At the rev-vdW-DF2 level, the H-elimination step cyclo[CH2CH2CH2CHCH]* → cyclo[CH2CH2CHCHCH]* + H* on a HfN(100) slab with Hf/N termination (remark: this method missed its lab check) shows an activation barrier relative to the adsorbed reactant of 0.81 eV and a saddle-point energy with respect to the gaseous reactant of -0.30 eV. According to optB88-vdW//rev-vdW-DF2, the reaction N2O* → NO* + N* on Ru(0001) precovered with 1.3 DMBD per nm² (1.59 nm² cell, dmbd: 2,3-dimethylbutadiene) (remark: the same calculation in rev-vdW-DF2 missed its lab check on clean surfaces' barriers; the top lies below the separated reactants or products) has an activation barrier relative to the adsorbed reactant of -0.07 eV, a reverse E_a relative to isolated adsorbed products of 2.23 eV and a saddle-point energy with respect to the gaseous reactant of -1.34 eV. At the rev-vdW-DF2 level, the elementary step AlClI3* → AlI3* + Cl* on the Al/Cu-terminated η2-CuAl(001) surface, with cell axes ordered b < c < a (remark: this method missed its lab check) shows an activation barrier relative to the adsorbed reactant of 0.02 eV. At the rev-vdW-DF2 level, the reaction SiBrCl2* → SiBrCl* + Cl* on Mo/Si-terminated tetragonal MoSi2(110) (remark: this method missed its lab check) shows an activation barrier relative to the adsorbed reactant of 0.12 eV.